Computed values

| formula | system | functional | energy release (−ΔE) on reactive uptake of CO2 [eV per molecule] | relative mass taken up as CO2 in the first step [%] |
|---|---|---|---|---|
| pseudowollastonite-type BaGeO3 | species: CO2, start: crystal | DFT-r2SCAN | 1.48 | 12.8 |